Calculated properties

With DFT-r2SCAN, we obtain for rhombohedral CsMnBr2Cl2 (space group R-3) a largest site-resolved magnetic moment of 3.64 μ_B, a magnetization of 0.23 T and a FM stabilisation energy against the most favourable competing order of 66 meV per magnetic atom.